Calculations on Ni_i in monoclinic hafnium oxide (charge +3, spin 1/2, about C1 symmetry, nucleus: O with 1 Ni at 1.83 Å and 3 Hf at 2.18 to 2.22 Å, 1.83 Å from the atom with the most spin, the higher in isotropic coupling's size of 2 such) with HSE06 yield an a_iso(¹⁷O) of -4.48 MHz, an anisotropic ¹⁷O hyperfine coupling constant b (A∥ = a + 2b) of 3.14 MHz, a quadrupolar coupling constant χ of oxygen-17 of -6.15 MHz, a nuclear quadrupole coupling asymmetry η of 0.31, a Voronoi spin population of the atom of -0.024 electrons and an atomic p spin population ρp (PAW sphere) of -0.022 electrons.

With DD-PBE0 on HSE06 geometries, we obtain for the (Vac_Zn–Cu_Zn) defect complex in ZnO (zinc oxide) (charge 0, spin 3/2, about C1 symmetry, nucleus: O with 1 Cu at 1.94 Å and 3 Zn at 1.94 to 2.01 Å, 1.94 Å from the atom with the most spin) (remark: sensitive to the k-mesh) an a_iso(¹⁷O) of -3.34 MHz, an anisotropic ¹⁷O hyperfine coupling constant b (A∥ = a + 2b) of 2.22 MHz and a Voronoi spin population of the atom of 0.071 electrons.

With DD-PBE0 on HSE06 geometries, we obtain for interstitial F next to interstitial H in InGaZnO4 (P2/m) (Ga and Zn ordered in rows, charge +1, spin 1/2, about C1 symmetry, nucleus: O with 1 Ga at 1.91 Å and 2 Zn at 2.01 to 2.02 Å, with the most spin) (remark: a lower, rearranged state exists) an a_iso(¹⁷O) of -58.4 MHz, an anisotropic ¹⁷O hyperfine coupling constant b (A∥ = a + 2b) of -95.5 MHz, a quadrupolar coupling constant χ of oxygen-17 of -8.36 MHz and a Voronoi spin population of the atom of 0.592 electrons.

With PBEsol on HSE06 geometries, we obtain for Fe_i in α-alumina (charge +3, spin 1/2, about Ci symmetry, nucleus: O with 4 Al at 1.85 to 1.97 Å, 3.27 Å from the atom with the most spin, mean of 2 alike) an a_iso(¹⁷O) of -1.71 MHz, an anisotropic ¹⁷O hyperfine coupling constant b (A∥ = a + 2b) of -0.74 MHz, a quadrupolar coupling constant χ of oxygen-17 of 2.38 MHz and a Voronoi spin population of the atom of 0.003 electrons.

Calculations on the (N_O–Mg_Si) defect complex in quartz (silica) (P3_221) (charge +1, spin 1, about C1 symmetry, nucleus: O with 1 N at 1.25 Å and 1 Si at 1.83 Å, 1.25 Å from the atom with the most spin) with PBEsol on HSE06 geometries yield an a_iso(¹⁷O) of -13.7 MHz, an anisotropic ¹⁷O hyperfine coupling constant b (A∥ = a + 2b) of 21.3 MHz, a quadrupolar coupling constant χ of oxygen-17 of -10.2 MHz and a Voronoi spin population of the atom of 0.490 electrons.

With r2SCAN on HSE06 geometries, we obtain for a vacancy of Hf next to a vacancy of O in HfZrO4 (Pc) (polar orthorhombic phase, Hf and Zr in alternate (001) planes, charge -1, spin 1/2, on the O site with 2 Hf and 1 Zr at a mean 2.11 Å, about C1 symmetry, nucleus: O with 1 Hf at 2.09 Å and 2 Zr at 2.10 to 2.12 Å, 2.72 Å from the atom with the most spin) (remark: this charge is never the stable one; in a test radical the isotropic part was over 25% off the all-electron value) an a_iso(¹⁷O) of -6.12 MHz and an anisotropic ¹⁷O hyperfine coupling constant b (A∥ = a + 2b) of -4.08 MHz.

Calculations on the (Vac_Ga–F_O) defect complex in β-gallium oxide (C2/m) (charge +1, spin 3/2, on the Ga site with 4 O at a mean 1.84 Å and the O site with 3 Ga at a mean 1.91 Å, about Cs symmetry, nucleus: O with 3 Ga at 2.01 to 2.06 Å, 3.03 Å from the atom with the most spin) with DD-PBE0 on HSE06 geometries (remark: the ground state is unsure) yield an a_iso(¹⁷O) of -17.1 MHz, an anisotropic ¹⁷O hyperfine coupling constant b (A∥ = a + 2b) of -43.5 MHz, a quadrupolar coupling constant χ of oxygen-17 of -14.3 MHz and a Voronoi spin population of the atom of 0.871 electrons.

With HSE06, we obtain for the (F_i–O_N) defect complex in GaN (gallium nitride) (charge +1, spin 1/2, about C1 symmetry, nucleus: O with 4 Ga at 1.94 to 2.14 Å, part of the defect, 3.91 Å from the atom with the most spin) (remark: this charge is never the stable one) an a_iso(¹⁷O) of 0.33 MHz, an anisotropic ¹⁷O hyperfine coupling constant b (A∥ = a + 2b) of -0.37 MHz, a quadrupolar coupling constant χ of oxygen-17 of -2.35 MHz, a nuclear quadrupole coupling asymmetry η of 0.87, a Voronoi spin population of the atom of 0.001 electrons and an atomic p spin population ρp (PAW sphere) of 0.001 electrons.